Calculated properties

interstitial oxygen near the interface between amorphous Al₂O₃ and the underlying amorphous InGa₃Zn₂O₈, a-Al₂O₃ side, 2.4 Å from interface 1, nearest neighbors 3 Al and 1 O (q = 0), 4 Al (q = -2) | r2SCAN (remark: one site in one model; the same calculation in HSE06 missed its lab check) | thermodynamic charge-state transition energy (0/-2) measured from the valence band top of amorphous InGa₃Zn₂O₈: 1.39 eV
C on O's site near the interface of amorphous HfO2 on amorphous InGa3Zn2O8, 6.8 Å into the amorphous InGa3Zn2O8 from interface 2 | HISS (remark: one site in one model; a metastable level in HSE06; the glass itself may hold the carrier; the same calculation in HSE06 missed its lab check) | thermodynamic charge-state transition energy (0/-1) measured from the valence band top of amorphous InGa₃Zn₂O₈: 3.26 eV